Simulation summary

A Ga atom (bonded to 4 O; 3.60 Å from the defect) at interstitial H (charge +1; as a hydroxyl; nearest metals In at 2.6 Å, In at 2.6 Å, In at 2.7 Å, Ga at 2.8 Å and Ga at 2.8 Å) in underdense amorphous InGaZnO4 of density 5.53 g/cm³ was studied in r2SCAN (remark: such values missed their lab check; a learned potential made the glass; includes a lasting rearrangement of the glass), where its ⁷¹Ga quadrupole coupling C_Q (eQV_zz/h) equals -25.0 MHz and its asymmetry η_Q of the quadrupole coupling tensor equals 0.38.